Computed values

When AlPtFe [Cmcm, #63] is calculated with DFT (r2SCAN), the magnetic moment per atom is 0.96 μB/atom.

When Au3Ba7 [P6_3mc, #186] is calculated with DFT (r2SCAN), the E_form is -0.50 eV atom⁻¹.